the reaction SiBrI* → SiI* + Br* on Si/Ti-terminated C54-TiSi2(131) (axes a < b < c) by harmonic transition-state theory on rev-vdW-DF2 (remark: this method missed its lab check on barriers; a bond is so stretched that an adsorbate may be little more than its pieces; further bonds break past the saddle) → log10 of the forward rate coefficient in s⁻¹ at 200 °C 12.2, log10 of the forward rate coefficient in s⁻¹ at 300 °C 12.2, log10 of the forward rate coefficient in s⁻¹ at 400 °C 12.2
Ta diffusion along the Σ3 (112)[1-10] symmetric tilt grain boundary in bcc Mo by PBEsol (remark: the same calculation in r2SCAN missed its lab check) → activation energy for migration of the Ta–vacancy pair on Mo sites along [1-10] 1.39 eV, activation energy for migration of the Ta–vacancy pair on Mo sites along [11-1] 1.25 eV
nickel monoaluminide (#221), point defect Re_Al by r2SCAN → net Bader charge of rhenium -0.64 e, μ(Re) 0.87 μ_B, trace of the relaxation volume tensor 3.7 Å^3, minimum Re-Ni distance 2.51 angstrom, minimum Re-Al distance 2.85 angstrom
a-GaZnO (Ga:Zn = 2:1), Ga atom (with a share of the trapped electrons; neighbours O at 1.95, 1.97 and 2.03 Å; nearest metal Zn at 2.41 Å; 1.56 Å from the defect) at an O vacancy (charge 0; the missing O was bonded to 2 Ga and 1 Zn; nearest metals Zn at 1.3 Å, Ga at 1.6 Å, Ga at 2.8 Å, Ga at 3.2 Å and Ga at 3.5 Å) by r2SCAN (remark: such values missed their lab check; a learned potential made the glass; includes a lasting rearrangement of the glass) → ⁷¹Ga QCC (C_Q) -31.4 MHz, quadrupolar asymmetry 0.19
isolated Bi adatom at a close-packed step edge of V(110) by transition-state theory on PBEsol (remark: the same calculation in r2SCAN+rVV10 missed its lab check on barriers; the adatom is metastable, as it's lower once it enters or rearranges the surface) → rate constant k(25 °C) per path for hops along the step's lower edge 1.4e+06 s⁻¹, rate constant k(100 °C) per path for hops along the step's lower edge 2.2e+07 s⁻¹, rate constant k(250 °C) per path for hops along the step's lower edge 5.3e+08 s⁻¹, rate constant k(400 °C) per path for hops along the step's lower edge 3.1e+09 s⁻¹
(101) surface of α-cristobalite SiO2 with 4.9 Q³ silanols/nm², band of the Mo-Cl stretch of Cl bonded to Mo (mixed with the skeletal bend at Mo bonded to three Cl and two O; one mode per cell) at the reacting site before the step O-MoOCl3* + H2S → O-MoOCl2(SH)* + HCl (earlier: MoOCl4 binds at O-H and loses Cl as HCl), 1.6 nm² cell by PBEsol (remark: not checked against measurements; less sure, as it couples to atoms that were held; rough, from few k-points) → IR intensity per cell summed over both in-plane directions 11 km/mol
Si2H6* → SiH3SiH2* + H* on F-precovered, Si-terminated TaSi2(10-12) (15.7 F/nm²), 1.53 nm² cell by optB88-vdW//rev-vdW-DF2 (remark: the same calculation in rev-vdW-DF2 missed its lab check on clean surfaces' barriers; the layer has a lower arrangement that the search missed; the surface itself rearranges; counts from the reactant's rearranged layer; the search may have missed a lower arrangement of the layer; may include a further rebuilding of the surface; it binds differently on the clean surface; the clean surface's value is doubtful) → E_TS(covered) − E_TS(clean), both relative to the gas phase 1.29 eV
indium gallium zinc oxide (#160), point defect Mg_In, ordered model, charge +1 by HSE06 (partly with r²SCAN force constants) + T-matrix (remark: not checked against measurements; the defect's scattering is probably a little low; a charged defect's resonance can depend on the cell's size; the real, disordered material conducts heat much less well) → frequency of the lowest phonon-scattering resonance, sharp or broad, determined from scattering phase shifts 2.6 THz
Nb2O5 (amorphous), reaction Nb-O + H2S → Nb-SH + H-O of one molecule with one Nb-O bond, at one 1.94 Å bond picked as typical, with the attacked Nb bonded to 7 O, and the leaving O to 2 Nb at an angle of 166° to the bond, before the molecule comes by r²SCAN+rVV10 (remark: a learned potential made the glass) → q_Bader(attacked Nb) 2.83 e, q_Bader(leaving O) -1.12 e
Ir(111) (clean), band of the Si-H stretch of SiH bonded to three Ir (one mode per cell) at the reacting site after the step SiH3* → SiH2* + H* (earlier: SiH4 dissociates at its bond to H), 1.0 nm² cell by PBEsol (remark: not checked against measurements; one H had left the Si atom beforehand, which the equation doesn't show; the product may have lower forms) → I_IR per cell (E ⊥ surface) 22 km/mol
gallium nitride, P_N–V_N center, net spin 0 μB at charge +3 and 1 μB at charge +2 by HISS (remark: one charge is never the lowest (negative U); such values missed their lab check) → E_em^vert (e⁻ capture, initial q = +3) 2.14 eV, vertical absorption energy for exciting an electron from the defect at charge +2 to the conduction band 4.02 eV, vertical excitation energy from the VBM to the defect level, initial charge state +3 1.92 eV
the reaction SiH2I2* → SiHI2* + H* on Ni-terminated δ-Ni2Si(100) (axes b < a < c) precovered with 22.9 Ni per nm², 1.05 nm² cell by harmonic transition-state theory on RPBE//rev-vdW-DF2 (remark: the saddle is mainly another motion than the bond's breaking; further bonds break past the saddle) → log10 γ at 300 °C, γ = reaction probability per gas-surface collision -2.9
TaCl5 adsorbed on Al-terminated Al3Ta(110) precovered with 4.3 I per nm², 1.4 nm² cell by r²SCAN+rVV10//rev-vdW-DF2 (remark: the same calculation in rev-vdW-DF2 missed its lab check on clean surfaces) → E_ad (negative = bound) -0.78 eV
pristine In0.5Ga0.5As(110), Si atom (bonded to 2 N and 2 C) of intact adsorbed SiMe2(NMe2)2, coverage 0.69 per nm² by r²SCAN ΔSCF on r²SCAN+rVV10 geometries (remark: not checked against measurements; the alloy is an ordered stand-in) → silicon 2p3/2 binding energy minus that of silicon bonded to 2 nitrogen and 2 carbon atoms in gaseous SiMe2(NMe2)2 0.27 eV, initial-state part of the Si 2p3/2 shift (relative to Si bonded to 2 N and 2 C in gaseous SiMe2(NMe2)2) 1.54 eV, final-state (screening) part of the Si 2p3/2 shift (relative to Si bonded to 2 N and 2 C in gaseous SiMe2(NMe2)2) -1.27 eV
magnesium oxide, diffusion of Mg-site Li via Mg vacancies, path: the lowest for long-range travel, charge -3 by HSE06 (remark: the pair may not be bound; a rival form or path lies close; not checked against measurements) → volume of migration, defined as +∂E_m/∂p 5.7 Å^3, strain derivative of the migration barrier for biaxial strain in the (001) plane (tensile positive), minimum over orientations -93 meV/%, rate of change of the diffusion barrier with equibiaxial tensile strain in the (001) plane, highest value over orientations -74 meV/%, minimum strain derivative of the migration barrier over orientations, uniaxial stress along [110] (tensile strain positive) -113 meV/%, maximum strain derivative of the migration barrier over orientations, uniaxial stress along [110] (tensile strain positive) 24 meV/%
OH-terminated bixbyite In2O3(111) with a bridging OH density of 3.4 nm⁻², adsorbed product of the step O-H* + Sn(NMe2)4 → O-Sn(NMe2)3* + HNMe2, coverage 0.56 per nm² by r²SCAN on r²SCAN+rVV10 geometries (remark: the product may have lower forms) → ΔE_vac relative to the adsorbate-free surface -0.29 eV